## HfNi2As [P63/mmc]
DFT (r2SCAN) results
calculated electronic band gap Eg with SOC included: 0.00 eV

## GeIrS4 [C2/m, no. 12]
r2SCAN+rVV10 results
calculated electronic band gap Eg with SOC included: 0.00 eV

## yttrium cobalt platinum germanide (Y2CoPt4Ge3) [P-4m2, no. 115]
DFT (r2SCAN) results
calculated electronic band gap Eg with SOC included: 0.00 eV

## TcAg3I2Cl6 [C2/m, no. 12]
r2SCAN+rVV10 results
calculated electronic band gap Eg with SOC included: 0.00 eV

## CaAu4ZnGa2 [R-3m]
DFT (r2SCAN) results
calculated electronic band gap Eg with SOC included: 0.00 eV

## MgIn4SnS8 [R3m]
hybrid DFT (HSE06) results
calculated electronic band gap Eg with SOC included: 0.00 eV

## calcium gallium bismuth antimonide (Ca2GaBiSb) [Pmmn, no. 59]
r2SCAN+rVV10 results
calculated electronic band gap Eg with SOC included: 0.00 eV

## intermetallic Co4NiPt [Pmmm, no. 47]
DFT (r2SCAN) results
calculated electronic band gap Eg with SOC included: 0.00 eV

## intermetallic Ni5Ir [P-62m, no. 189]
DFT (r2SCAN) results
calculated electronic band gap Eg with SOC included: 0.00 eV

## intermetallic BaAu8Zn4 [I4/mmm, no. 139]
DFT (r2SCAN) results
calculated electronic band gap Eg with SOC included: 0.00 eV

## tin molybdenum telluride (SnMo6Te6) [C2/m, no. 12]
hybrid DFT (HSE06) results
calculated electronic band gap Eg with SOC included: 0.00 eV

## intermetallic CaRhPdSn [F-43m, no. 216]
DFT (r2SCAN) results
calculated electronic band gap Eg with SOC included: 0.00 eV